DFT results

NaSnCl3 [R3c] by r2SCAN+rVV10 → density 2.91 g/cm³, energy above competing phases 31 meV/atom, cohesive energy 3.27 eV/atom
CoNi4Zn2Si8 [I-4m2] by DFT (r2SCAN) → density 5.49 g/cm³, energy above competing phases 28 meV/atom, cohesive energy 4.60 eV/atom, states at Fermi level 0.27 per eV per atom
Sr2Cu3Zn8Al6 [R-3m] by DFT (PBEsol) → density 5.69 g/cm³, states at Fermi level 0.24 per eV per atom
ScW2C3 [C2/m] by DFT (r2SCAN) → density 11.55 g/cm³, energy above competing phases 97 meV/atom, cohesive energy 7.41 eV/atom, states at Fermi level 0.26 per eV per atom